Simulation summary

adsorbate-free β-phase Ga<sub>2</sub>O<sub>3</sub>(010), ordered monolayer of the amine C6H7N (R-NH2 → RNH2*, R = phenyl), 4.37 molecules per nm², 3 per cell | optB88-vdW on rev-vdW-DF2 geometries (remark: not checked against measurements; the uncoated surface has a lower, rebuilt form) | reaction energy per molecule relative to the uncoated surface and gas-phase molecules (negative = favorable): -1.87 eV
hydroxylated monoclinic HfO2(-111), with 2.3 terminal OH and 2.3 bridging OH per nm², ordered monolayer of the silanetriol C12H28O3Si (O-H* + R-Si(OH)3 → O-Si(OH)2R* + H2O, R = dodecyl), 2.29 molecules per nm², 1 per cell | BEEF-vdW on rev-vdW-DF2 geometries (remark: not checked against measurements; the silanes aren't cross-linked; protons moved, so the layer isn't quite the equation's product; includes a rearrangement of the surface) | reaction energy per molecule relative to the uncoated surface and gas-phase molecules (negative = favorable): -1.97 eV
clean Al(111), ordered monolayer of the amine C12H27N (R-NH2 → RNH2*, R = dodecyl), 4.15 molecules per nm², 2 per cell | optB88-vdW on rev-vdW-DF2 geometries (remark: not checked against measurements; a thicker slab binds a little more weakly) | reaction energy per molecule relative to the uncoated surface and gas-phase molecules (negative = favorable): -1.98 eV
bare rutile SnO<sub>2</sub>(110), ordered monolayer of the thiol C11H24OS (R-SH → RS* + H*, R = 11-hydroxyundecyl, H* on a surface anion), 3.11 molecules per nm², 2 per cell | BEEF-vdW on rev-vdW-DF2 geometries (remark: not checked against measurements; sensitive to the slab's thickness) | reaction energy per molecule relative to the uncoated surface and gas-phase molecules (negative = favorable): -2.07 eV
bare rutile TiO<sub>2</sub>(110), ordered monolayer of the sulfonic acid C4H10O3S (R-SO3H → RSO3* + H*, R = butyl, H* on a surface anion), 2.61 molecules per nm², 1 per cell | r2SCAN+rVV10 on rev-vdW-DF2 geometries (remark: not checked against measurements; sensitive to the slab's thickness) | reaction energy per molecule relative to the uncoated surface and gas-phase molecules (negative = favorable): -2.78 eV
bare GaN(10-10), ordered monolayer of the phosphonic acid C2H7O3P (R-PO(OH)2 → RPO3H* + H*, R = ethyl, H* on a surface anion), 3.04 molecules per nm², 1 per cell | optB88-vdW on rev-vdW-DF2 geometries (remark: not checked against measurements; protons moved, so the layer isn't quite the equation's product) | reaction energy per molecule relative to the uncoated surface and gas-phase molecules (negative = favorable): -5.55 eV
bare Au(111), ordered monolayer of the alkyne C14H26 (R-C≡CH → RCC* + ½ H2, R = dodecyl), 5.49 molecules per nm², 2 per cell | optB88-vdW on rev-vdW-DF2 geometries (remark: not checked against measurements; without the herringbone reconstruction) | reaction energy per molecule relative to the uncoated surface and gas-phase molecules (negative = favorable): -1.10 eV
clean Pt(111), ordered monolayer of the thiol C11H24OS (R-SH → RS* + ½ H2, R = 11-hydroxyundecyl), 5 molecules per nm², 1 per cell | rev-vdW-DF2 (remark: not checked against measurements) | reaction energy per molecule relative to the uncoated surface and gas-phase molecules (negative = favorable): -2.35 eV | area-normalised energy of reaction between the uncoated substrate and the vapour (negative when exothermic): -11.7 eV/nm² | WF of the uncoated surface: 5.98 eV